Q: What does RPBE give for Mn substituting Si at the Σ3 (112)[1-10] symmetric tilt GB in Fm3̄m fluorite CoSi2 (one solute atom per 1.04 nm²) (remark: not checked against measurements)?
A: The segregation energy at the most stable site, relative to a substitutional site in bulk CoSi2 (negative = favorable segregation) is -0.72 eV.